Relaxed structures from a DFT study of interstitial Si near the interface of SiO2 on Si3N4

They can include metastable forms and reference structures, such as a clean host or a free molecule. Learned potentials proposed many of the starting structures, and made any amorphous part.

A periodic cell (H11N81O75Si98, charge +3, net moment 1 μB), relaxed in r2SCAN:
265
Lattice="11.3 0 0 0 11.3 0 0.0291 0.0511 25.4063" pbc="T T T"
O 6.296 10.124 0.117
Si 6.861 8.605 0.222
N 1.798 6.468 0.315
Si 3.205 9.735 0.291
O 10.493 10.571 0.312
O 8.971 5.893 0.381
N 10.717 7.855 0.423
Si 9.644 2.224 0.656
O 4.959 5.929 0.804
N 4.181 8.363 0.794
O 11.09 2.93 0.913
N 1.667 9.268 0.862
Si 1.159 1.996 1.051
Si 6.085 4.8 1.078
N 3.771 11.143 1.08
N 8.304 3.065 1.234
Si 3.468 3.813 1.309
Si 5.503 10.899 1.256
Si 10.018 6.601 1.384
N 6.258 1.028 1.586
O 2.547 2.53 1.691
N 5.075 3.505 1.722
N 9.273 0.856 1.849
N 6.63 7.953 1.823
Si 1.543 6.133 1.934
Si 10.625 11.102 1.865
Si 7.769 1.57 2.032
N 11.218 5.507 1.976
N 0.664 0.877 2.224
N 2.722 4.96 2.319
Si 5.027 8.406 2.35
N 7.104 5.261 2.419
Si 1.309 9.189 2.557
Si 5.519 2.145 2.7
Si 8.034 3.863 2.725
N 5.208 10.042 2.785
Si 7.409 6.9 2.907
N 9.159 7.07 2.911
H 10.274 9.035 2.91
N 10.983 9.76 2.859
Si 3.761 11.008 2.867
N 1.494 7.539 3.048
N 7.088 2.53 3.379
Si 10.991 4.624 3.417
H 3.708 6.808 3.45
N 2.385 10.178 3.503
N 4.31 1.254 3.615
N 0.877 3.438 3.744
N 9.476 3.886 3.68
N 4.441 7.464 3.682
H 9.697 1.488 3.835
Si 0.705 1.706 3.821
Si 2.392 4.242 3.83
N 10.46 1.338 4.479
Si 9.712 6.753 4.534
N 11.193 5.998 4.635
N 6.891 7.231 4.591
N 2.448 5.673 4.712
Si 1.38 6.927 4.687
N 1.953 1.148 4.904
N 3.438 3.517 4.983
Si 3.531 1.852 5.071
Si 5.273 7.16 5.146
Si 1.901 10.718 5.078
H 7.421 2.37 5.175
N 8.562 5.52 5.281
Si 9.06 3.882 5.37
N 0.344 10.4 5.682
Si 10.304 0.309 5.774
N 8.066 2.641 5.933
Si 3.325 4.981 5.936
N 9.295 7.791 5.859
N 4.89 5.646 6.017
Si 7.839 6.849 5.981
H 10.917 4.911 6.243
N 1.874 7.72 6.174
N 3.103 10.158 6.216
N 8.941 10.686 6.28
H 5.597 10.643 6.448
N 5.108 8.263 6.519
N 4.229 1.52 6.635
N 10.207 4.256 6.576
Si 3.384 8.534 6.737
Si 9.331 9.1 6.911
Si 4.316 11.126 6.949
N 10.753 0.862 7.309
N 2.288 5.199 7.346
Si 5.812 5.276 7.427
N 7.027 6.562 7.431
Si 0.384 10.648 7.379
Si 7.482 2.482 7.533
N 6.093 3.554 7.631
Si 1.844 6.828 7.706
Si 6.358 8.159 7.845
N 7.735 9.173 7.772
Si 8.019 10.912 7.759
N 6.822 0.874 7.918
Si 4.703 2.548 8.001
N 10.782 9.304 7.974
N 1.645 0.224 8.164
N 0.566 3.185 8.223
Si 10.243 3.822 8.224
N 3.186 7.728 8.281
Si 0.536 1.508 8.404
N 8.929 2.746 8.502
Si 1.96 4.076 8.567
N 4.236 10.868 8.695
N 3.248 3.05 8.755
N 4.898 5.557 8.831
N 0.628 6.973 8.946
Si 5.689 0.383 9.222
N 8.904 11.223 9.21
Si 0.263 8.621 9.319
Si 4.312 7.058 9.386
Si 2.617 10.966 9.435
N 10.218 4.909 9.538
N 5.637 8.178 9.451
Si 9.426 1.521 9.617
H 5.295 5.029 9.599
N 5.126 1.892 9.675
N 1.719 9.558 9.895
N 11.118 1.34 9.996
H 9.345 4.953 10.045
N 1.712 4.798 10.133
Si 0.26 5.754 10.177
Si 3.555 2.282 10.271
N 6.497 10.684 10.309
N 2.439 1.024 10.678
Si 8.082 11.221 10.697
Si 5.887 9.171 10.829
N 10.917 8.698 10.912
N 8.475 1.629 11.036
N 3.856 6.551 10.978
H 8.798 7.062 11.115
Si 2.937 5.101 11.273
Si 0.68 0.907 11.404
N 3.863 3.596 11.459
Si 1.179 9.239 11.489
N 11.189 6.245 11.822
Si 10.002 7.551 11.802
O 7.039 8.761 11.949
N 4.467 9.223 11.88
Si 3.752 7.692 12.254
N 0.968 10.711 12.299
N 8.736 10.782 12.25
Si 5.223 3.567 12.392
N 2.042 8.013 12.413
Si 9.153 1.193 12.536
O 6.06 4.91 12.557
N 10.851 1.664 12.667
O 2.273 5.38 12.737
Si 1.174 6.578 12.923
Si 7.456 9.967 13.006
N 6.095 11.103 13.022
O 5.61 2.388 13.35
Si 4.611 10.268 13.297
N 9.672 8.191 13.371
H 10.245 9.015 13.536
N 4.689 7.022 13.648
O 3.266 11.134 13.574
O 8.112 1.627 13.747
Si 6.103 6.067 13.741
Si 1.693 10.753 13.847
Si 6.571 1.148 13.957
O 7.52 6.801 13.994
Si 0.197 1.94 14.226
O 1.368 3.072 14.358
O 0.823 6.823 14.493
Si 8.479 8.026 14.583
O 0.918 0.564 14.69
O 1.469 9.404 14.683
N 7.594 9.499 14.665
N 4.875 9.498 14.844
O 6.099 5.112 15.126
Si 4.496 7.882 15.165
O 10.353 2.28 15.306
O 6.311 0.543 15.45
Si 1.496 7.978 15.436
O 3.607 3.897 15.541
Si 6.264 10.188 15.634
O 3.035 7.575 15.727
Si 2.126 3.257 15.796
Si 5.109 3.406 15.966
O 9.07 7.808 16.06
O 5.561 7.302 16.287
O 2.33 1.783 16.469
Si 6.311 5.917 16.583
O 1.283 4.261 16.737
Si 10.165 1.983 16.887
O 10.346 5.732 16.887
O 0.805 8.134 16.872
O 8.657 1.486 17.121
O 6.098 9.92 17.229
O 7.723 6.041 17.293
Si 9.209 6.781 17.299
O 11.274 0.938 17.399
O 5.472 4.736 17.371
O 1.867 10.491 17.536
Si 1.566 0.796 17.551
Si 11.266 4.626 17.618
O 10.338 3.321 17.759
Si 1.119 9.154 18.113
O 4.565 2.737 18.379
Si 7.931 1.691 18.549
Si 5.775 10.7 18.634
O 6.756 0.647 18.694
O 7.219 3.159 18.651
Si 5.756 3.794 18.747
O 9.51 7.441 18.741
O 10.969 9.603 18.67
O 4.315 0.096 18.76
O 2.159 1.435 18.925
O 0.361 5.168 19.059
Si 3.747 1.544 19.203
O 1.976 8.335 19.226
Si 9.89 8.806 19.574
O 9.009 1.415 19.696
O 8.498 9.579 19.783
O 5.669 4.81 19.951
O 5.978 9.781 19.951
O 3.771 6.59 20.2
Si 2.439 7.472 20.532
Si 0.685 4.981 20.63
O 3.957 2.107 20.692
O 1.834 3.83 20.714
Si 7.318 9.824 20.884
Si 4.802 5.662 21.042
O 10.575 8.724 21.048
O 1.295 6.432 21.06
Si 8.92 0.956 21.252
O 10.628 4.534 21.423
Si 3.124 3.243 21.505
O 7.597 11.316 21.503
O 10.19 11.333 21.607
O 2.873 8.491 21.717
O 4.05 4.514 21.901
O 5.799 6.527 21.935
O 8.925 2.38 22.026
O 7.27 8.689 22.032
Si 10.81 9.941 22.133
O 1.085 10.273 22.353
Si 10.007 3.489 22.529
O 2.647 2.45 22.798
Si 6.811 7.366 22.873
O 11.255 2.607 23.039
Si 2.168 9.235 22.958
O 8.081 6.428 23.271
O 10.104 9.433 23.488
Si 1.391 2.895 23.682
O 1.431 4.583 23.73
O 9.292 4.241 23.778
O 1.264 8.157 23.775
O 3.67 6.515 23.973
O 3.207 9.85 24.05
N 6.103 7.749 24.386
Si 8.303 5.327 24.454
Si 2.524 5.48 24.552
H 9.554 1.721 24.72
O 1.53 1.838 24.908
O 6.878 4.758 25.026
Si 4.68 7.151 25.114
Si 9.947 9.249 25.075
O 3.34 4.216 25.168
Si 1.072 7.988 25.363
O 8.436 8.855 25.357

A periodic cell (H11N81O75Si98, charge +3, net moment 1 μB), relaxed in r2SCAN:
265
Lattice="11.3 0 0 0 11.3 0 0.0291 0.0511 25.4063" pbc="T T T"
O 6.276 10.141 0.049
Si 6.868 8.619 0.193
N 1.794 6.476 0.31
Si 3.183 9.681 0.25
O 10.513 10.598 0.327
O 8.977 5.919 0.371
N 10.711 7.881 0.416
Si 9.651 2.278 0.665
N 4.171 8.346 0.741
O 4.984 5.945 0.786
O 11.1 2.974 0.94
N 1.667 9.269 0.867
Si 1.155 2.031 1.055
Si 6.122 4.821 1.064
N 3.797 11.108 1.085
Si 5.553 10.969 1.176
N 8.315 3.12 1.265
Si 3.479 3.838 1.301
Si 10.006 6.633 1.39
N 6.288 1.061 1.597
O 2.583 2.526 1.657
N 5.091 3.529 1.707
N 9.283 0.894 1.833
N 6.614 8.001 1.813
Si 1.531 6.143 1.933
Si 10.629 11.139 1.881
N 11.208 5.53 1.981
Si 7.804 1.628 2.058
N 0.689 0.896 2.223
N 2.716 4.971 2.313
Si 4.988 8.344 2.282
N 7.103 5.311 2.416
Si 1.298 9.196 2.565
N 5.105 10.063 2.631
Si 5.537 2.194 2.702
Si 8.047 3.928 2.769
Si 7.403 6.951 2.935
N 9.153 7.136 2.885
H 10.274 9.067 2.938
N 10.989 9.787 2.87
Si 3.703 11.101 2.887
N 1.495 7.554 3.064
N 7.086 2.571 3.387
Si 10.992 4.629 3.422
H 3.57 6.976 3.517
N 2.385 10.205 3.504
N 4.325 1.28 3.609
N 0.891 3.441 3.73
N 9.502 3.868 3.701
N 4.405 7.523 3.673
Si 0.713 1.716 3.826
Si 2.393 4.262 3.829
H 9.72 1.817 4.106
N 10.492 1.295 4.488
Si 9.665 6.732 4.516
N 11.166 6.006 4.623
N 6.842 7.425 4.567
N 2.421 5.682 4.722
Si 1.341 6.927 4.712
N 1.977 1.157 4.892
N 3.465 3.547 4.963
Si 3.531 1.889 5.078
H 7.477 2.438 5.12
N 8.434 5.566 5.096
Si 5.261 7.254 5.143
Si 1.906 10.732 5.104
Si 9.046 4.03 5.41
N 0.371 10.43 5.735
Si 10.327 0.314 5.815
N 8.117 2.684 5.89
Si 3.334 5.007 5.933
Si 7.8 6.862 5.91
N 9.292 7.777 5.852
N 4.875 5.719 6
H 5.612 10.725 6.101
N 1.863 7.697 6.213
N 3.08 10.149 6.239
H 10.885 4.988 6.32
N 8.984 10.664 6.299
N 4.217 1.525 6.623
N 10.194 4.303 6.61
N 5.09 8.322 6.551
Si 3.369 8.521 6.792
Si 4.396 11.11 6.812
Si 9.338 9.064 6.913
N 10.759 0.844 7.377
Si 7.474 2.49 7.448
N 2.335 5.151 7.376
Si 5.814 5.292 7.388
N 7.021 6.576 7.391
Si 0.394 10.65 7.445
N 6.074 3.56 7.509
Si 1.853 6.773 7.731
N 6.859 0.838 7.81
N 7.743 9.167 7.79
Si 8.059 10.895 7.758
Si 6.353 8.155 7.863
Si 4.713 2.562 7.977
N 10.798 9.285 7.997
N 0.606 3.17 8.222
Si 10.259 3.808 8.197
N 1.622 0.223 8.327
N 3.196 7.665 8.312
Si 0.518 1.529 8.464
N 8.879 2.773 8.465
N 4.355 10.794 8.53
Si 1.993 4.031 8.613
N 4.944 5.516 8.837
N 3.294 3.014 8.87
N 0.621 6.928 8.958
Si 5.746 0.37 9.126
Si 0.289 8.58 9.32
Si 2.789 10.817 9.347
N 8.891 11.241 9.253
Si 4.318 6.983 9.433
N 5.615 8.142 9.48
Si 9.262 1.591 9.622
N 5.295 1.917 9.553
N 10.235 4.82 9.58
H 5.384 4.994 9.589
N 1.809 9.474 9.902
N 10.976 1.566 10.049
H 9.319 5.015 9.962
N 1.697 4.757 10.165
Si 0.252 5.71 10.197
Si 3.843 2.298 10.35
N 6.442 10.671 10.295
N 3.105 0.698 10.664
Si 8.011 11.206 10.716
Si 5.823 9.165 10.838
N 10.958 8.678 10.922
N 8.28 1.644 11.012
N 3.854 6.451 11.025
H 8.816 7.09 10.989
Si 2.925 4.97 11.333
Si 1.244 9.109 11.479
Si 0.204 1.737 11.595
N 3.67 3.399 11.7
N 11.149 6.221 11.839
Si 9.974 7.541 11.775
N 4.378 9.184 11.917
Si 2.157 0.57 12.013
O 6.968 8.775 11.952
Si 3.755 7.585 12.324
N 8.562 10.852 12.334
N 1.101 10.561 12.361
N 2.036 7.918 12.46
Si 8.746 1.283 12.591
N 10.375 1.829 12.831
O 2.207 5.311 12.767
O 5.531 4.669 12.989
Si 1.131 6.518 12.957
Si 7.318 9.946 13.06
N 5.952 11.074 13.08
Si 4.409 3.524 13.33
N 9.537 8.184 13.31
Si 4.514 10.223 13.327
H 10.08 9.015 13.521
O 3.064 11.318 13.496
O 5.143 2.159 13.711
N 4.642 7.027 13.741
O 7.766 1.737 13.792
Si 5.983 5.917 13.931
O 7.426 6.7 13.854
Si 1.466 10.617 14.024
Si 6.289 1.126 14.086
O 1.113 2.913 14.217
Si 11.179 1.894 14.337
O 0.776 6.768 14.534
Si 8.34 7.903 14.525
O 0.521 0.416 14.664
O 3.443 3.743 14.66
N 7.415 9.381 14.685
O 1.515 9.298 14.831
N 4.641 9.542 14.909
Si 4.432 7.86 15.239
O 6.15 5.144 15.348
O 10.15 2.321 15.445
Si 2.133 3.196 15.484
O 6.218 0.463 15.563
Si 1.472 7.829 15.556
Si 6.133 10.12 15.703
O 3.003 7.449 15.849
O 9.065 7.689 15.947
O 2.302 1.723 16.218
O 5.59 7.408 16.296
O 1.363 4.219 16.512
Si 6.247 5.962 16.742
O 10.378 5.676 16.875
Si 10.141 1.971 17.029
O 0.763 8.094 16.959
O 8.648 1.464 17.242
O 11.293 0.901 17.342
Si 9.219 6.739 17.261
O 5.996 9.881 17.297
Si 1.599 0.815 17.44
O 7.724 6.097 17.377
Si 0.099 4.599 17.526
O 1.88 10.495 17.481
O 5.337 5.133 17.741
O 10.5 3.298 17.845
Si 1.147 9.175 18.143
O 4.553 2.766 18.328
O 7.14 3.219 18.529
Si 7.822 1.754 18.593
O 6.697 0.656 18.742
Si 5.672 3.885 18.709
O 9.592 7.482 18.66
O 11.019 9.659 18.724
Si 5.706 10.714 18.678
O 4.253 0.113 18.786
O 2.17 1.543 18.759
O 0.573 5.16 18.945
Si 3.745 1.616 19.143
O 2.042 8.361 19.231
Si 9.892 8.824 19.546
O 8.481 9.578 19.749
O 8.903 1.521 19.757
O 5.944 9.798 19.992
O 5.649 4.564 20.163
O 3.803 6.537 20.23
Si 2.48 7.443 20.517
Si 0.712 4.97 20.552
O 3.897 2.099 20.67
O 1.813 3.796 20.735
Si 7.315 9.824 20.868
O 1.296 6.427 21.015
O 10.527 8.731 21.048
Si 4.801 5.575 21.095
Si 8.887 0.983 21.281
O 10.625 4.522 21.32
Si 3.108 3.224 21.521
O 7.6 11.296 21.533
O 10.18 0.06 21.579
O 2.886 8.464 21.722
O 3.958 4.521 22.003
O 5.797 6.478 21.969
O 7.275 8.671 22.004
O 8.908 2.388 22.092
Si 10.788 9.961 22.106
O 1.075 10.265 22.311
Si 10.017 3.516 22.483
O 2.641 2.416 22.817
Si 6.823 7.355 22.842
Si 2.154 9.234 22.922
O 11.257 2.624 22.997
O 8.109 6.456 23.263
O 10.107 9.481 23.49
Si 1.379 2.889 23.67
O 9.348 4.296 23.747
O 1.417 4.574 23.75
O 1.261 8.173 23.773
O 3.658 6.522 23.955
O 3.184 9.876 24.03
Si 8.335 5.349 24.435
N 6.119 7.756 24.365
Si 2.517 5.482 24.54
H 9.566 1.802 24.718
O 1.491 1.838 24.911
O 6.906 4.772 25.008
Si 4.698 7.132 25.064
Si 9.957 9.289 25.075
O 3.358 4.238 25.162
Si 1.056 7.987 25.354
O 8.44 8.915 25.377

A periodic cell (H11N81O75Si98, charge +4), relaxed in r2SCAN:
265
Lattice="11.3 0 0 0 11.3 0 0.0291 0.0511 25.4063" pbc="T T T"
O 6.287 10.121 0.099
Si 6.874 8.608 0.213
N 1.805 6.46 0.308
Si 3.205 9.728 0.268
O 10.524 10.571 0.309
O 8.966 5.901 0.382
N 10.725 7.856 0.421
Si 9.648 2.229 0.639
O 4.969 5.935 0.811
N 4.18 8.358 0.775
O 11.095 2.928 0.906
N 1.681 9.256 0.862
Si 1.165 1.998 1.039
Si 6.093 4.799 1.075
N 3.778 11.136 1.078
N 8.312 3.069 1.239
Si 5.515 10.909 1.236
Si 3.475 3.811 1.304
Si 10.019 6.605 1.379
N 6.268 1.028 1.591
O 2.557 2.525 1.684
N 5.083 3.505 1.723
N 9.28 0.854 1.833
N 6.628 7.963 1.824
Si 1.545 6.126 1.926
Si 10.635 11.108 1.86
Si 7.783 1.573 2.033
N 11.218 5.509 1.976
N 0.677 0.878 2.218
N 2.727 4.957 2.316
Si 5.018 8.389 2.333
N 7.104 5.262 2.421
Si 1.315 9.183 2.555
Si 5.53 2.151 2.702
Si 8.041 3.867 2.73
N 5.187 10.039 2.752
Si 7.415 6.898 2.903
N 9.159 7.078 2.909
H 10.28 9.042 2.917
N 10.993 9.762 2.854
Si 3.753 11.03 2.869
N 1.502 7.536 3.046
N 7.097 2.53 3.381
Si 10.992 4.625 3.417
H 3.688 6.814 3.442
N 2.39 10.181 3.498
N 4.318 1.255 3.614
N 0.88 3.438 3.74
N 9.48 3.886 3.687
N 4.432 7.461 3.672
Si 0.711 1.707 3.811
Si 2.394 4.242 3.826
H 9.693 1.564 3.87
N 10.469 1.327 4.467
Si 9.706 6.748 4.535
N 11.191 5.999 4.634
N 6.878 7.243 4.589
N 2.446 5.672 4.711
Si 1.374 6.923 4.685
N 1.96 1.148 4.895
N 3.441 3.517 4.983
Si 3.536 1.853 5.073
Si 5.261 7.147 5.135
Si 1.901 10.722 5.075
H 7.427 2.388 5.176
N 8.558 5.533 5.272
Si 9.062 3.908 5.381
N 0.344 10.405 5.676
Si 10.302 0.311 5.768
N 9.285 7.806 5.847
N 8.073 2.654 5.935
Si 3.317 4.976 5.938
N 4.883 5.65 6.019
Si 7.838 6.851 5.978
N 1.867 7.718 6.174
N 3.102 10.158 6.21
H 10.932 4.904 6.257
N 8.943 10.694 6.286
N 5.093 8.243 6.521
H 5.592 10.617 6.453
N 4.235 1.514 6.633
N 10.234 4.232 6.58
Si 3.364 8.538 6.736
Si 9.329 9.103 6.91
Si 4.315 11.123 6.955
N 10.76 0.865 7.299
N 2.281 5.196 7.344
Si 5.813 5.275 7.431
N 7.024 6.564 7.428
Si 0.385 10.646 7.375
Si 7.483 2.484 7.53
N 6.09 3.554 7.624
Si 1.834 6.825 7.706
N 7.735 9.177 7.77
Si 8.02 10.917 7.766
N 6.821 0.874 7.914
Si 6.37 8.154 7.866
Si 4.703 2.546 8.004
N 10.781 9.305 7.97
N 1.643 0.219 8.164
N 0.56 3.184 8.242
Si 10.235 3.826 8.231
N 3.187 7.727 8.279
Si 0.534 1.501 8.413
N 8.924 2.748 8.506
Si 1.964 4.08 8.577
N 4.234 10.864 8.694
N 3.246 3.049 8.753
N 4.893 5.559 8.827
N 0.624 6.973 8.942
Si 5.689 0.38 9.224
N 8.905 11.23 9.215
Si 0.26 8.622 9.322
Si 4.314 7.056 9.398
Si 2.617 10.967 9.44
N 10.212 4.917 9.539
N 5.636 8.177 9.456
Si 9.416 1.53 9.63
H 5.272 5.018 9.595
N 5.123 1.89 9.667
N 1.722 9.552 9.89
N 11.114 1.339 9.996
N 1.711 4.801 10.134
H 9.347 4.947 10.06
Si 0.257 5.757 10.184
Si 3.557 2.283 10.275
N 6.498 10.682 10.305
N 2.435 1.026 10.673
Si 8.08 11.222 10.707
Si 5.886 9.174 10.841
N 10.919 8.698 10.911
N 8.469 1.633 11.043
N 3.854 6.55 10.98
H 8.797 7.068 11.116
Si 2.936 5.098 11.281
Si 0.675 0.905 11.416
N 3.865 3.595 11.459
Si 1.183 9.234 11.493
N 11.188 6.248 11.823
Si 9.998 7.556 11.81
O 7.045 8.766 11.948
N 4.466 9.222 11.882
Si 3.757 7.689 12.264
N 0.972 10.708 12.296
N 8.736 10.785 12.254
Si 5.215 3.572 12.414
N 2.043 8.008 12.411
Si 9.15 1.196 12.546
O 6.053 4.913 12.557
N 10.85 1.665 12.666
O 2.269 5.376 12.739
Si 1.173 6.577 12.93
Si 7.457 9.968 13.015
N 6.095 11.104 13.022
Si 4.612 10.268 13.306
O 5.602 2.384 13.358
N 9.675 8.197 13.374
H 10.258 9.012 13.55
O 3.265 11.133 13.572
Si 6.109 6.068 13.747
N 4.689 7.021 13.651
O 8.107 1.629 13.751
Si 1.694 10.751 13.851
Si 6.567 1.148 13.964
O 7.524 6.81 13.976
Si 0.195 1.941 14.232
O 1.364 3.072 14.359
O 0.82 6.822 14.495
Si 8.48 8.026 14.586
O 0.913 0.561 14.686
O 1.468 9.399 14.678
N 7.595 9.5 14.669
N 4.875 9.495 14.847
O 6.117 5.116 15.123
Si 4.494 7.879 15.172
O 10.348 2.276 15.307
Si 1.493 7.976 15.441
O 6.308 0.538 15.454
O 3.601 3.889 15.551
Si 6.264 10.183 15.642
O 3.032 7.573 15.729
Si 2.117 3.256 15.801
Si 5.087 3.374 16.002
O 9.065 7.804 16.062
O 5.56 7.298 16.288
O 2.321 1.78 16.469
Si 6.311 5.91 16.581
O 1.275 4.263 16.738
Si 10.159 1.98 16.89
O 10.341 5.732 16.889
O 0.798 8.136 16.873
O 8.651 1.483 17.122
O 6.098 9.915 17.234
O 7.718 6.039 17.301
Si 9.202 6.778 17.303
O 11.268 0.935 17.401
O 5.469 4.73 17.37
O 1.863 10.491 17.536
Si 1.559 0.794 17.555
Si 11.259 4.626 17.62
O 10.334 3.319 17.761
Si 1.115 9.155 18.113
O 4.563 2.737 18.361
Si 7.928 1.688 18.551
Si 5.771 10.697 18.637
O 6.753 0.644 18.7
O 7.217 3.156 18.656
Si 5.756 3.793 18.748
O 9.504 7.442 18.744
O 10.967 9.606 18.673
O 4.311 0.095 18.756
O 2.156 1.436 18.926
O 0.355 5.17 19.061
Si 3.745 1.544 19.194
O 1.973 8.335 19.224
Si 9.884 8.808 19.572
O 9.006 1.416 19.7
O 8.495 9.586 19.784
O 5.665 4.804 19.954
O 5.972 9.781 19.957
O 3.773 6.591 20.199
Si 2.439 7.471 20.525
Si 0.684 4.983 20.628
O 3.966 2.119 20.677
O 1.831 3.83 20.714
Si 7.315 9.829 20.882
Si 4.799 5.659 21.04
O 10.567 8.726 21.049
O 1.298 6.432 21.063
Si 8.912 0.96 21.255
O 10.63 4.536 21.431
Si 3.126 3.244 21.495
O 7.591 11.318 21.509
O 10.182 11.339 21.617
O 2.877 8.494 21.71
O 4.044 4.518 21.906
O 5.798 6.523 21.938
O 8.92 2.384 22.032
O 7.272 8.693 22.034
Si 10.803 9.944 22.127
O 1.078 10.276 22.353
Si 10.008 3.488 22.527
O 2.651 2.44 22.786
Si 6.82 7.364 22.858
Si 2.167 9.24 22.941
O 11.252 2.6 23.042
O 8.087 6.429 23.27
O 10.103 9.43 23.488
Si 1.395 2.883 23.667
O 1.438 4.57 23.732
O 9.302 4.239 23.788
O 1.275 8.159 23.771
O 3.678 6.508 23.966
O 3.207 9.86 24.039
Si 8.309 5.326 24.449
N 6.119 7.743 24.386
Si 2.532 5.47 24.541
H 9.549 1.726 24.705
O 1.541 1.831 24.901
O 6.883 4.757 25.026
Si 4.691 7.137 25.098
Si 9.96 9.255 25.072
O 3.36 4.217 25.165
Si 1.075 7.975 25.351
O 8.449 8.879 25.391
